Calculated properties

formula, symmetry, system, theory, remark, result
ordered Sc0.5Al0.5N, -, "slab model of the (11-20) surface, slab thickness ca. 9 Å, Miller indices {110} in the underlying cubic lattice, Ga substitution at the outermost Al positions", PW91, -, ionisation energy 3.75 eV
ordered Hf0.5Zr0.5Si (010) surface, "P2_1/m, No. 11", thickness t = 7.6 Å, PBE, -, E_vac − EF 3.55 eV
beta-InSe, P63/mmc, "Sn substituting for In, 1 in 16", PBE+D3, doubtful: it includes the strain energy of another functional's geometry, substitutional energy 1.08 eV
LiNiOS, P3m1, "(11-20) surface, 4.5 Å film", PBE, doubtful: it includes the strain energy of another functional's geometry, E_surf 0.69 J m⁻²
BaPbHf2O6, "I4mm, No. 107", -, PBEsol, -, CBM effective mass 0.42 m0
rhombohedral BiI3, -, "atomically thin sheet, N = 2 layers", PBEsol+D3(BJ), -, CBM depth below vacuum 4.02 eV
B3C6PN2, "P1, No. 1", "substitutional O on the N site (ON) (site 2 of 2), 1 of 8 replaced", PBE, -, total spin magnetic moment of the cell 1 μ_B; largest atomic spin magnetic moment 0.307 μ_B
InGa4Sb5, R3m, -, PBE, -, lattice constant a 4.455 Å; unit-cell edge length c 54.61 Å; mass per unit volume 5.319 g/cm3; average nearest-neighbour interatomic distance 2.705 Å; shortest nearest-neighbor distance 2.686 Å